Computed values

Within DFT-HSE06, BaAg2O4 (Cmmm) is found to have a bulk modulus calculated with the HSE06 hybrid functional of 59 GPa, an elastic shear modulus μ at the HSE06 level of 24 GPa and a HSE06 Young's modulus of 63 GPa.

Ti3Fe10Si7 (I4/mmm) was studied in DFT-r2SCAN, where its mass per unit volume equals 6.91 g cm⁻³, its decomposition energy ΔEd (compound minus competing phases) equals 12 meV/atom, its cohesive energy (E_coh) equals 5.09 eV per atom and its total DOS at the Fermi energy equals 0.10 per eV per atom.

ZnMn2O4 (I41/a) was studied in DFT-r2SCAN, where its formation energy equals -1.97 eV per atom. As measured, ZnMn2O4 (hetaerolite, I41/amd) has a formation enthalpy of -1337 kJ/mol, or -1.9796 eV/atom (298.15 K).

Na3Ni3PtO8 (C2/m) (start: HSE06) was studied in G0W0 from HSE06, where its QP energy gap Eg from HSE06-based G0W0 equals 1.74 eV, its smallest direct QP gap between same-spin bands from one-shot GW on HSE06 equals 2.15 eV, its CBM exchange splitting (G0W0, HSE06 starting point) equals 0.58 eV and its energy separation between spin-up and spin-down valence band maxima from one-shot GW on HSE06 equals 0.16 eV.

Within DFT-r2SCAN, Mn6Ir2Au2Al (I4/mmm) is found to have a V/N of 14.6 A^3/atom.

LiLaTc2O6 (R32) was studied in DFT-r2SCAN, where its V/N equals 11.7 A^3/atom.

Within DFT-r2SCAN, SrIr2P2 (P3221) is found to have a mass per unit volume of 9.55 g cm⁻³, a decomposition energy ΔEd (compound minus competing phases) of -101 meV/atom and a cohesive energy (E_coh) of 5.59 eV per atom.

Within DFT-r2SCAN, Ni2MnS2 (P-3m1) is found to have a formation energy of -0.49 eV per atom.